At the r2SCAN level, Ti2N in P42/mnm, No. 136 (anti-rutile-type structure, in tension along [100], other stresses relaxed) shows a frequency of the softest non-translational phonon mode in a small supercell under 22.5% tensile strain (negative values denote imaginary modes) of 3.81 THz.
At the r2SCAN level, Ru2Al3 in I4/mmm, No. 139 (Os2Al3-type phase, stretched in the [110] direction under uniaxial stress conditions) shows a frequency of the softest non-translational phonon mode in a small supercell under 7.5% tensile strain (negative values denote imaginary modes) of 1.22 THz.